DFT results

A random O atom in amorphous indium gallium oxide with an atomic In:Ga ratio of 3:1 (defect-free) was studied in r2SCAN with a full core hole (remark: such values missed their lab check; a learned potential made the glass), where its highest O K-edge XAS centroid among 64 sites (528–548 eV window, 1 eV broadening, aligned to the experimental peak of ZnO) equals 538.89 eV, its 1-sigma spread of the intensity-weighted mean energy of the O K-edge absorption over 64 sites equals 0.25 eV, its spectral centroid E_c of the O K-edge absorption over 528–548 eV at 1 eV broadening, calibrated using the measured ZnO peak and averaged over the 12 sites with 2 In + 1 Ga coordination equals 538.42 eV, its spectral centroid E_c of the O K-edge absorption over 528–548 eV at 1 eV broadening, calibrated using the measured ZnO peak and averaged over the 6 sites with 2 In + 2 Ga coordination equals 538.49 eV, its normalized first moment of the O K-edge absorption spectrum over 528–548 eV (1 eV broadening, calibrated to the measured ZnO peak, 11-site average for O bound to 3 In) equals 538.22 eV and its spectral centroid E_c of the O K-edge absorption over 528–548 eV at 1 eV broadening, calibrated using the measured ZnO peak and averaged over the 16 sites with 3 In + 1 Ga coordination equals 538.38 eV. Within r2SCAN with a full core hole, the O atom (of those within 4 Å) whose 1s level changes most at an O vacancy (charge +2) in amorphous In-Ga-Zn oxide (In:Ga:Zn = 1:3:6) (remark: such values missed their lab check; a learned potential made the glass; some sites aren't minima in HSE06; most sites include a lasting rearrangement of the glass) is found to have a spectral centroid E_c of the O K-edge absorption over 528–548 eV at 1 eV broadening, calibrated using the measured ZnO peak and averaged over the 3 sites with 1 Ga + 2 Zn coordination of 538.77 eV, a spectral centroid E_c of the O K-edge absorption over 528–548 eV at 1 eV broadening, calibrated using the measured ZnO peak and averaged over the 6 sites with 1 Ga + 3 Zn coordination of 538.55 eV, a centroid of the O K-edge X-ray absorption spectrum between 528 and 548 eV, broadened by 1 eV, aligned to the experimental peak of ZnO and averaged over the 4 sites where O is coordinated by 1 In, 1 Ga and 1 Zn of 538.50 eV, a centroid of the O K-edge X-ray absorption spectrum between 528 and 548 eV, broadened by 1 eV, aligned to the experimental peak of ZnO and averaged over the 7 sites where O is coordinated by 1 In, 1 Ga and 2 Zn of 538.52 eV, a spectral centroid E_c of the O K-edge absorption over 528–548 eV at 1 eV broadening, calibrated using the measured ZnO peak and averaged over the 3 sites with 1 In + 3 Zn coordination of 538.61 eV and a normalized first moment of the O K-edge absorption spectrum over 528–548 eV (1 eV broadening, calibrated to the measured ZnO peak, 3-site average for O bound to 4 Zn) of 538.56 eV. The O atom (of those within 4 Å) whose 1s level changes most at an O vacancy (charge +2) in non-crystalline Ga2O3 was studied in LAK with a full core hole on r2SCAN geometries (remark: such values missed their lab check; a learned potential made the glass; some sites aren't minima in HSE06; some sites include a lasting rearrangement of the glass), where its O K-edge XAS centroid (528–548 eV, 1 eV broadening, calibrated to the measured ZnO peak, averaged over 39 sites) equals 538.71 eV, its centroid energy E_c of the O K-edge X-ray absorption spectrum (integration window 528–548 eV, 1 eV broadening, measured ZnO peak as energy calibrant, smallest value for 39 sites) equals 538.28 eV, its highest O K-edge XAS centroid among 39 sites (528–548 eV window, 1 eV broadening, aligned to the experimental peak of ZnO) equals 539.11 eV, its 1-sigma spread of the intensity-weighted mean energy of the O K-edge absorption over 39 sites equals 0.22 eV, its normalized first moment of the O K-edge absorption spectrum over 528–548 eV (1 eV broadening, calibrated to the measured ZnO peak, 34-site average for O bound to 3 Ga) equals 538.74 eV and its normalized first moment of the O K-edge absorption spectrum over 528–548 eV (1 eV broadening, calibrated to the measured ZnO peak, 3-site average for O bound to 4 Ga) equals 538.55 eV.